Simulation summary

At the PBE+D3(BJ) level, MoTe₈W₃ [Pm] (under uniaxial strain of -2.4% in the [100] direction) shows a shortest Te–neighbor distance in the first coordination shell of 2.707 angstrom.